DFT results

Crystal  Symmetry  System  Functional  Remark  Result
FeCoPtNi  Pmmm  -1.6% uniaxial strain along [001]  DFT (PBEsol)  -  near-Fermi-level density of states (DOS, window half-width ≈ 0.2 eV) 0.736 states/eV per atom; near-E$_{F}$ spin polarization -48.15 %; maximum local spin moment 2.881 μB; total energy per atom referenced to zero strain 2.497 meV per atom
AlSb (aluminum antimonide)  -  two-dimensional structure, in-plane uniaxial ε = +1.5%, ⊥ shortest lattice translation, other dimensions kept constant  DFT (PBEsol)  -  near-Fermi-level density of states (DOS, window half-width ≈ 0.2 eV) 0.466 states/eV per atom; total energy per atom referenced to zero strain 0.160 meV per atom; σ$_{2D}$ (uniaxial, tensile positive) 0.473 N/m
HfTi3N4  Cmmm  -  r2SCAN meta-GGA  -  near-Fermi-level density of states (DOS, window half-width ≈ 0.2 eV) 0.409 states/eV per atom
cubic PbVO$_{3}$  Pm$\bar{3}$m  -  revPBE  -  near-Fermi-level density of states (DOS, window half-width ≈ 0.2 eV) 0.369 states/eV per atom; near-E$_{F}$ spin polarization 39.47 %
HfZrTi$_{2}$Si$_{4}$ (hafnium zirconium titanium silicide)  Pm  uniaxially strained by +1.5% along [010]  DFT (PBEsol)  doubtful: the k-mesh, or the interpolation on it, may be too coarse  near-Fermi-level density of states (DOS, window half-width ≈ 0.2 eV) 0.277 states/eV per atom
Hf2ZrTiSi4  Pm  +0.8% biaxial strain in the (010) plane  TPSS  -  near-Fermi-level density of states (DOS, window half-width ≈ 0.2 eV) 0.271 states/eV per atom
Pt$_{2}$Ni$_{2}$GeSi$_{3}$  Pm  uniaxially strained by +1.5% along [100]  DFT (PBE)  -  near-Fermi-level density of states (DOS, window half-width ≈ 0.2 eV) 0.262 states/eV per atom; total energy per atom referenced to zero strain 1.736 meV per atom; tension-positive uniaxial stress 2.648 GPa
rock-salt LaSb  Fm$\bar{3}$m  +2% equibiaxial strain in (001), other strain components zero  rSCAN  doubtful  near-Fermi-level density of states (DOS, window half-width ≈ 0.2 eV) 0.069 states/eV per atom
PbPd$_{3}$S$_{4}$ (lead palladium sulfide)  Pmmm  -  r2SCAN meta-GGA  -  near-Fermi-level density of states (DOS, window half-width ≈ 0.2 eV) 0.302 states/eV per atom
HfZrNbN$_{3}$ (hafnium zirconium niobium nitride)  P3m1  -  r2SCAN meta-GGA  -  near-Fermi-level density of states (DOS, window half-width ≈ 0.2 eV) 0.346 states/eV per atom
Zr$_{2}$N (zirconium nitride)  P4$_{2}$/mnm  -4.5% equibiaxial strain in (001), other strain components zero  PW91  -  near-Fermi-level density of states (DOS, window half-width ≈ 0.2 eV) 0.545 states/eV per atom
MnFe6Pt  Cmmm  -  DFT (PBEsol)  -  near-Fermi-level density of states (DOS, window half-width ≈ 0.2 eV) 1.048 states/eV per atom; near-E$_{F}$ spin polarization 17.66 %; maximum local spin moment 2.477 μB